First-principles data

r²SCAN+rVV10 gives monoclinic K3Pm2TbTe6 (C2/m) an energy separation ΔE to the next valence band of 0.00 eV.

r²SCAN+rVV10 predicts that orthorhombic cadmium(II) telluride (CdTe) (Pnma) has an energy separation ΔE to the next valence band of 0.12 eV.